Simulation summary

PBE+D3(BJ) run on SbI3Cl8 (P-1, No. 2), +1% uniaxial strain along [100] finished: d_max from I to its first coordination shell = 2.919 Å
DFT (PBEsol) run on AuTe2I (Pmma, No. 51), -2% biaxial strain in the (001) plane finished: d_max from I to its first coordination shell = 3.998 Å, strain component in the direction normal to (001) = 2.207 %
PBE+D3(BJ) run on Ti2Cl3I3 (Pm, No. 6), +0.75% uniaxial strain along [010] finished: d_max from I to its first coordination shell = 2.801 Å, average strain perpendicular to the loading direction = -0.152 %
PBE+D3(BJ) run on LiInBr2I2 (P2/m, No. 10), +1% biaxial strain in the (100) plane finished: d_max from I to its first coordination shell = 2.957 Å, strain component in the direction normal to (100) = -0.547 %